Calculated properties

Crystal, Symmetry, System, Method, Remark, Vacuum work function [eV]
MoPd2(0001) surface, "R-3m, No. 166", 20.2 Å film, rVV10, -, 4.56
Pt3AgGa2(110) surface, "P4/mmm, No. 123", 4.0 Å film, DFT (PBEsol), -, 4.83
Cu7Al6(10-11) surface, "R-3m, No. 166", 4.1 Å film, r²SCAN+D3(BJ), -, 4.45
Nb4W3(010) surface, "Cm, No. 8", 8.0 Å film, r2SCAN meta-GGA, -, 3.84
Fr2WBr6, -, "(111) film, about 12 Å thick (on the ordered crystal's own axes), with Cl for the outermost Br", r2SCAN meta-GGA, -, 3.78
TaNiAl2, -, "(110) slab, about 8 Å thick (on the ordered crystal's own axes)", TASK, -, 4.16
Mn5FeCo6(010) surface, "Cmmm, No. 65", 6.0 Å film, HSE06 hybrid DFT, -, 3.99
Ru2Ir2CuAl3, R-3m, "(11-20) surface, 10.5 Å film", v2-sregTM, -, 4.93
NbSiSb(100) surface, "P4/nmm, No. 129", 5.4 Å film, HSE06 hybrid DFT, -, 4.43
Sr2PtZn(010) surface, "P2_1/m, No. 11", 8.8 Å film, r²SCAN+SOC, -, 2.72
Y5PtAu4(101) surface, "P4/mmm, No. 123", 10.4 Å film, DFT-LDA, -, 3.10
Ti5ZnSb2(101) surface, "I4/mcm, No. 140", 4.6 Å film, r²SCAN+SOC, -, 3.88
HfTaS2Se2, -, free-standing 2D crystal, DFT (PBEsol), doubtful, 4.88
PdNiZnIn(110) surface, "F-43m, No. 216", 6.5 Å film, GAM, -, 4.41
YPtGa4(110) surface, "Cmcm, No. 63", 12.2 Å film, HSE06 hybrid DFT, -, 3.78
Zr2Sb(100) surface, "I4/mmm, No. 139", 6.1 Å film, r²SCAN+SOC, -, 3.55
AgIn4, I4/m, "(100) surface, 10.3 Å film", DFT-LDA, -, 4.27
CaNi2(10-10) surface, "P6_3/mmc, No. 194", 8.6 Å film, r2SCAN meta-GGA, -, 2.82
Mg4Sn3(110) surface, "Immm, No. 71", 7.9 Å film, r²SCAN+D3(BJ), -, 3.83
Y5P4S, -, "(100) slab, about 9 Å thick ({310} on the underlying cubic axes)", DFT (PBEsol), -, 3.54
ScTe4, -, "(100) slab, about 13 Å thick, with Se for the outermost Te", HSE12s+SOC, -, 5.46
Sr2Cu6As5(101) surface, "I4/mmm, No. 139", 12.4 Å film, TASK, "doubtful: the cells may differ in a second way, such as a distortion that only some of them made, so their differences needn't come from the stated change", 3.86
VMo, Pm-3m, "(110) surface, 12.9 Å film", r2SCAN meta-GGA, -, 4.70
Pd5Cu4, I4/mmm, "(101) surface, 13.4 Å film", r²SCAN+SOC, -, 4.86